First-principles data

Compound & Space group & Case & experimental value & Theory & Theoretical largest energy gap near the Fermi level [eV] & Theoretical occupied-unoccupied gap [eV] \\
\hline
SnSi$_3$O$_8$ & C2 & neutral native Si interstitial, supercell size: 24 atoms & - & PBE0@PBE & 3.598 & 3.598 \\
Cs2SiF6 & Fm-3m & neutral Cu interstitial, 36-atom cell & - & WC & 2.323 & 0.735 \\
Cu$_4$InGa$_3$O$_8$ & P2/m & - & - & DFT-PBEsol & 0.695 & 0.695 \\
YSc$_2$In$_2$N$_5$ & I4mm & Ti-for-Sc substitution (site 2 of 2), 10% Ti doping & - & DFT-PBEsol & 0.561 & 0.000 \\
wurtzite magnesium monoxide & P6$_3$mc & - & MgO (Fm-3m): band gap 7.83 eV & DFT-PBEsol & 3.367 & 3.367 \\
elemental sulfur & P3$_2$21 & - & S (orthorhombic, Fddd): band gap 2.6 eV & RPBE+D3 & 2.595 & 2.595 \\
In$_2$PAs & Pmn2$_1$ & - & - & mBJ & 1.010 & 1.010 \\
Ba$_2$S$_3$ & I4$_1$md & - & - & DFT-HSE06 & 2.624 & 2.624 \\